Simulation summary

- gaseous AlH3(SMe2)⁻, doublet, in loosely held pieces, anion of: (dimethyl sulfide)trihydridoaluminium: ωB97X-D3(BJ) closest Al-H distance 1.629 Å, distance between Al and S 2.295 Å
- gaseous [AlH2Et]2: PBE0-D3(BJ) smallest Al-H interatomic distance, central atom to ligand 1.581 Å, longest aluminum-hydrogen distance from centre to ligand 1.746 Å, central-atom-to-ligand Al-C distance 1.955 Å, intrinsic atomic orbital (IAO) charge of the central Al atom 0.76 e, net Bader charge on the Al center 2.26 e, internuclear distance between the central atoms 2.612 Å